Simulation summary

crystal  case  functional  mean r(Cr–C) [angstrom]  closest intermolecular N···H contact [angstrom]  closest intermolecular C···H contact [angstrom]  closest approach of hydrogen atoms in different molecules [angstrom]
solid Cr(C7H5N)2 (C7H5N has SMILES N#Cc1ccccc1)  molecular solid crystallizing in P21/c, primitive cell containing 4 formula units  rev-vdW-DF2  2.148  2.50  2.81  2.24